Formula; Case; Functional; Remark; Energy change on moving Al from the slab center to the given site (negative if downhill) [eV per Al]
slab model of the orthorhombic Pca21 ZrO₂ (100) surface (free-standing, 6 cation layers); c as the polar axis, adsorbate-free 1×2 supercell of area 51 Å² containing 2 Al_Zr and 1 V_O, dopants in the first cation layer from the surface; one-shot HSE06 on r2SCAN+rVV10 orbitals and geometries; "the same calculation in r2SCAN+rVV10 missed its lab check; includes the doped film's leaving its phase with the dopants in the middle"; -0.493